Simulation summary

Co<sub>5</sub>In<sub>2</sub>Ni (space group R3m, rhombohedral), (10-10) biaxial strain, ε = -1%
functional: GGA-PBEsol
strain perpendicular to the (10-10) plane: 1.235 %

Ge<sub>2</sub>V (space group I4/mmm, tetragonal)
functional: r2SCAN+D3(BJ)-ATM
D(E) averaged from about 0.2 eV below to about 0.2 eV above E<sub>F</sub>: 0.403 states/eV per atom
average Fermi velocity: 5.205 10⁵ m/s

Au<sub>3</sub>Nb<sub>2</sub> (space group I4/mmm, tetragonal)
functional: PET-MAD-S 1.6 (machine-learned potential)
ΔH<sub>f</sub>: -0.1 eV per atom

AgAuNiSn (space group P3m1), at 10 GPa
functional: GGA-PBEsol
volume per atom: 16 A^3/atom